When Ta on Cu's site at the extrinsic stacking fault on (111) in Cu (space group Fm-3m) is calculated with DFT (r2SCAN), the QTAIM charge of Ta in the site adjacent to the fault plane is 1.18 e, the nearest-neighbour distance of Ta at the site closest to the fault plane is 2.581 Å, the Q_Bader(Ta), far from the fault is 1.18 e, the shortest interatomic distance to Ta at a site far from the fault is 2.581 Å and the relaxation volume Ω_rel in the bulk-like region distant from the fault is 7.9 Å3.
We ran r2SCAN on r2SCAN+rVV10 geometries on a surface Ta atom (bonded to 10 Ta; level with the surface's top heavy atom; one of 16 alike) of clean (110) surface of tantalum and found that its ground-state partial charge on Ta from Bader analysis is -0.13 e and its final-state Bader charge of Ta, including the core-hole charge is -0.81 e.
When TaN (space group P-6m2) (WC-type structure) is calculated with DFT (r2SCAN), the Bader charge of Ta (on the site beside 6 N) is 1.64 e and the Bader charge of N (on the site beside 6 Ta) is -1.64 e.
When Ta adatom on a free-standing 1T-TiS2 monolayer containing a single top-layer S vacancy (where it lands from above) is calculated with r2SCAN+rVV10 (remark: the atom pulls one of the sheet's from its place), the QB(Ta) is 1.25 e, the Hirshfeld moment on Ta is 0.00 μB, the total magnetisation is 1 μB, the shortest tantalum–sulfur distance is 2.27 Å and the shortest tantalum–titanium distance is 2.80 Å.
When a Ta atom (in C8H24N4Ta; bonded to 4 N, and to O of the surface) of the adsorbed product of the step Ta(NMe2)5 → Ta(NMe2)4* + NMe2* on bare non-crystalline InGaZnO4 (coverage 0.86 per nm²) is calculated with r2SCAN on r2SCAN+rVV10 geometries (remark: one small patch, and a learned potential made the glass; the product may have lower forms), the ground-state partial charge on Ta from Bader analysis is 2.61 e, the final-state Bader charge of Ta, including the core-hole charge is 2.35 e and the increase in the adsorbate's Bader electron population with the core hole (an overestimate of the charge transfer) is 0.33.
When an excess Ta atom in non-crystalline Ta4N5 (relaxed from the largest voids, mean over sites) is calculated with DFT (r2SCAN) (remark: a learned potential made the glass), the q_Bader(Ta) at the lowest-barrier saddle point is 1.75 e, the atoms-in-molecules (AIM) volume of Ta at the saddle of the easiest diffusion jump is 13.2 Å3, the local magnetic moment of Ta at the transition state of the lowest-barrier jump is 0.0 μB and the d_min(Ta–X), X = any atom, at the lowest-energy-barrier saddle point is 1.99 Å.
When a Ta atom (bonded to 1 O at 2.04 Å and 5 N at 2.22 to 2.28 Å; in the electrode's outer plane) in a stack of amorphous Al2O3 film with TaN(001) top and bottom electrodes and 4.8 × 10¹⁴ cm⁻² of extra oxygen is calculated with DFT (r2SCAN) (remark: one small model of the interface; the stack has a lower, rebuilt form), the Bader partial charge q of tantalum (ground state) is 2.02 e.
When a Ta atom (bonded to 5 Cl, and to Si of the surface) of intact adsorbed TaCl5 on bare Si(100), with buckled dimers (p(2×2)) (coverage 0.85 per nm²) is calculated with r2SCAN on r2SCAN+rVV10 geometries (remark: partly dissociated, with a bond stretched by over 18%; at best metastable, as a reacted form is lower; less sure, as electrons probably drifted into a level that the hole pulls down), the final-state Bader charge of Ta, including the core-hole charge is 1.66 e and the increase in the adsorbate's Bader electron population with the core hole (an overestimate of the charge transfer) is 0.94.